## ZrxPo1−xO2 (x = 0.486) (Fm-3m), chemically disordered alloy
DFT (r2SCAN) results
remark: The cell didn't keep the structure that is given, since its atoms moved up to 0.9 Å from their sites, so its values are those of a distorted form
mixing energy: -1.8 meV per atom
regular solution parameter Ω: -0.021 eV per shared site
mass per unit volume: 7.86 g/cc
unit-cell volume increase over the Vegard value: 5.7 %

## CdSe1−xOx (x = 0.023) (P63mc), chemically disordered alloy
r²SCAN+rVV10 results
mixing energy: 6.3 meV per atom
regular solution parameter Ω: 0.564 eV per shared site
mass per unit volume: 5.63 g/cc
unit-cell volume increase over the Vegard value: -0.1 %

## Ca4BiSbO (I4/mmm), chemically disordered alloy
r²SCAN+rVV10 results
mixing energy: 0.5 meV per atom
regular solution parameter Ω: 0.007 eV per shared site
mass per unit volume: 4.69 g/cc
unit-cell volume increase over the Vegard value: 0.0 %

## Bi4Te1.5Se1.5 (R-3m), chemically disordered alloy
r²SCAN+rVV10 results
remark: HSE06's gap comes out narrower than the semilocal one, so one of them is wrong
mixing energy: 8.9 meV per atom
regular solution parameter Ω: 0.083 eV per shared site
mass per unit volume: 8.27 g/cc
unit-cell volume increase over the Vegard value: 0.8 %